Calculated properties

When CrMoO6 [P21/m] is calculated with rVV10, the atomic volume is 12.5 Å³ per atom.

We ran PBE on trigonal SiAl2 [P-3m1] and found that its D_calc is 2.896 g/cm^3, its mean NN distance is 2.748 Å, its a-axis lattice constant is 2.846 Å, its c-axis lattice parameter is 6.706 Å and its mean distance d_avg of the 12 nearest atoms from the Si site is 2.797 Å.

When K5RbS6 [Amm2] is calculated with PBE (remark: without LO-TO splitting), the highest optical phonon frequency at Γ is 460 1/cm.

When rhombohedral Hf2Sn3O10 [R-3m] is calculated with SevenNet-l3i5 (machine-learned potential), the elastic constant C44 is 133.2 GPa, the polycrystalline Poisson's ratio ν (Hill average) is 0.342, the longitudinal wave speed c_L in a polycrystal is 5.209 km s⁻¹, the transverse sound velocity v_t of the polycrystalline aggregate is 2.554 km s⁻¹ and the Θ_D (elastic) is 381.0 K.